First-principles data

- Sr2ZrTiO6 in P4/mbm: DFT-PBE (remark: doubtful) hole mass (harmonic mean over directions) 1.775 m_e
- PbCu₂O₂ in C2/c: DFT-PBE (remark: doubtful) hole mass (harmonic mean over directions) 1.396 m_e